First-principles data

According to hybrid DFT (HSE06), the (001) surface of BaMn2Bi2 (I4/mmm) (ending in half a plane of Ba over Bi, from the bulk band edges) has a CBM depth below vacuum of 1.26 eV.